Computed values

Q: What does PBEsol ΔSCF on r2SCAN+rVV10 geometries give for a surface Cu atom (bonded to 9 Cu, and to Si and Br of the adsorbate; 0.1 Å above the adsorbate-free surface's top heavy atom) beside reacted SiH2Br2 (split into BrH2Si (on Cu) and Br (on Cu)) on bare Cu(111) surface (adsorbate coverage of 1.14 per nm²) (remark: its lab check passed, but had no case like this; other products may be lower)?
A: The Cu 2p3/2 core-level binding energy (CLBE, Fermi-level reference, aligned to one measured peak) is 932.81 eV and the Cu 2p3/2 binding energy shift relative to the substrate peak is 0.00 eV.